First-principles data

- Cd2PH (space group P-6m2), at 6 GPa: DFT-HSE06 calculated E<sub>g</sub>^dir 1.763 eV
- orthorhombic AlIn<sub>2</sub>As<sub>3</sub> (space group Imm2): PBE+D4 V/N 26.4 Å3/atom
- hexagonal InTa<sub>2</sub>C (space group P6<sub>3</sub>/mmc): DFT-PBE V/N 15.8 Å3/atom
- monoclinic Al<sub>3</sub>GaN<sub>4</sub> (space group Pm), Pm order with 38% unlike pairs: DFT-PBEsol volumetric mass density 4.014 g/cc, avg. NN distance r<sub>NN</sub> 1.897 Å, lattice parameter a 5.417 Å, unit-cell edge length b 3.130 Å, c-axis lattice parameter 10.09 Å, interaxial angle β in the conventional cell 90.00 °
- tetragonal VTaN (space group P4/nmm): DFT-PBEsol V/N 11.4 Å3/atom
- ZnHgBr<sub>4</sub>, freestanding sheet, on the lattice of HgZnCl4: DFT-PBE electron affinity χ 4.54 eV
- rhombohedral Nb<sub>3</sub>Ta<sub>4</sub>C<sub>7</sub> (space group R-3m), -2% biaxial strain in the (0001) plane: PET-OMat-S (machine-learned potential) V/N 11.1 Å3/atom
- copper: MEAM (force field) incompressibility 142 GPa; vs measured: bulk modulus 137 GPa (300 K)
- InGa2AlO6 (space group R3): mBJ (remark: doubtful) hole conductivity effective mass (directional harmonic mean) 2.658 m_e
- hafnium disulfide, freestanding sheet: DFT-r2SCAN (remark: without LO-TO splitting) highest Γ-point phonon frequency 329 1/cm
- trigonal In<sub>2</sub>PSb (space group P3m1): DFT-PBEsol V/N 29.7 Å3/atom
- 2H-SiGe: SevenNet-l3i5 (machine-learned potential) modulus of rigidity (Hill average) 38.52 GPa, Young's modulus (Voigt–Reuss–Hill average) 98.06 GPa, elastic stiffness constant C<sub>11</sub> 127.4 GPa, elastic stiffness constant C<sub>12</sub> 49.94 GPa, elastic stiffness constant C<sub>13</sub> 39.59 GPa, elastic stiffness constant C<sub>33</sub> 135.0 GPa